Calculated properties

According to r2SCAN, RuSc6Zn5 [No. 65] has a spectral reflectance R(λ) at 450 nm of 48 %, a spectral reflectance R(λ) at 550 nm of 49 %, a spectral reflectance R(λ) at 633 nm of 48 % and a spectral reflectance R(λ) at 650 nm of 48 %.
At the r2SCAN level, Rh5Zn3 [Cmmm] shows a spectral reflectance R(λ) at 450 nm of 60 %, a spectral reflectance R(λ) at 550 nm of 68 %, a spectral reflectance R(λ) at 633 nm of 70 % and a spectral reflectance R(λ) at 650 nm of 70 %.
According to r2SCAN, AlGe3Y3 [No. 63] has a spectral reflectance R(λ) at 450 nm of 47 %, a spectral reflectance R(λ) at 550 nm of 46 %, a spectral reflectance R(λ) at 633 nm of 51 % and a spectral reflectance R(λ) at 650 nm of 52 %.
At the r2SCAN level, CuIn4Y [No. 63] shows a spectral reflectance R(λ) at 450 nm of 67 %, a spectral reflectance R(λ) at 550 nm of 67 %, a spectral reflectance R(λ) at 633 nm of 68 % and a spectral reflectance R(λ) at 650 nm of 68 %.
According to r2SCAN, GaLa2Si3 [No. 44] has a spectral reflectance R(λ) at 450 nm of 46 %, a spectral reflectance R(λ) at 550 nm of 49 %, a spectral reflectance R(λ) at 633 nm of 52 % and a spectral reflectance R(λ) at 650 nm of 52 %.
At the r2SCAN level, Ca2Rh3Si [No. 166] shows a spectral reflectance R(λ) at 450 nm of 57 %, a spectral reflectance R(λ) at 550 nm of 61 %, a spectral reflectance R(λ) at 633 nm of 59 % and a spectral reflectance R(λ) at 650 nm of 58 %.
According to r2SCAN, Cu2HfIn2Pd2Ti [No. 115] has a spectral reflectance R(λ) at 450 nm of 38 %, a spectral reflectance R(λ) at 550 nm of 44 %, a spectral reflectance R(λ) at 633 nm of 46 % and a spectral reflectance R(λ) at 650 nm of 47 %.
According to r2SCAN, Sc4PtCu2Ag [R-3m] has a spectral reflectance R(λ) at 450 nm of 27 %, a spectral reflectance R(λ) at 550 nm of 39 %, a spectral reflectance R(λ) at 633 nm of 54 % and a spectral reflectance R(λ) at 650 nm of 56 %.
According to r2SCAN, InRhSn3 [No. 12] has a spectral reflectance R(λ) at 450 nm of 65 %, a spectral reflectance R(λ) at 550 nm of 67 %, a spectral reflectance R(λ) at 633 nm of 67 % and a spectral reflectance R(λ) at 650 nm of 66 %.
At the r2SCAN level, AgNPdSr2 [No. 123] shows a spectral reflectance R(λ) at 450 nm of 44 %, a spectral reflectance R(λ) at 550 nm of 42 %, a spectral reflectance R(λ) at 633 nm of 40 % and a spectral reflectance R(λ) at 650 nm of 40 %.
According to r2SCAN, TbH2 (terbium dihydride) [No. 225] has a spectral reflectance R(λ) at 450 nm of 29 %, a spectral reflectance R(λ) at 550 nm of 22 %, a spectral reflectance R(λ) at 633 nm of 9 % and a spectral reflectance R(λ) at 650 nm of 6 %.
According to r2SCAN, Cu5Sb2 [No. 72] has a spectral reflectance R(λ) at 450 nm of 63 %, a spectral reflectance R(λ) at 550 nm of 60 %, a spectral reflectance R(λ) at 633 nm of 57 % and a spectral reflectance R(λ) at 650 nm of 57 %.
According to r2SCAN, CuMo4Nb5 [No. 123] has a spectral reflectance R(λ) at 450 nm of 56 %, a spectral reflectance R(λ) at 550 nm of 58 %, a spectral reflectance R(λ) at 633 nm of 62 % and a spectral reflectance R(λ) at 650 nm of 63 %.
At the r2SCAN level, Mg15Ag [P-6m2] shows a spectral reflectance R(λ) at 450 nm of 91 %, a spectral reflectance R(λ) at 550 nm of 91 %, a spectral reflectance R(λ) at 633 nm of 91 % and a spectral reflectance R(λ) at 650 nm of 91 %.
At the r2SCAN level, Ca2Rh5ZnB2 [P4/mbm] shows a spectral reflectance R(λ) at 450 nm of 42 %, a spectral reflectance R(λ) at 550 nm of 48 %, a spectral reflectance R(λ) at 633 nm of 53 % and a spectral reflectance R(λ) at 650 nm of 53 %.
At the r²SCAN+rVV10 level, AsBa2CuP [No. 36] shows a spectral reflectance R(λ) at 450 nm of 29 %, a spectral reflectance R(λ) at 550 nm of 28 %, a spectral reflectance R(λ) at 633 nm of 31 % and a spectral reflectance R(λ) at 650 nm of 31 %.